With r2SCAN, we obtain for Zr8NiPtAlGa (P422) (1:1 superlattice) (remark: doubtful: the result may have an error that comes from the set-up or the analysis) a mean distance from Ga to its 10 nearest neighbours of 2.842 Å and a mean distance from Al to its 10 nearest neighbours of 2.869 Å.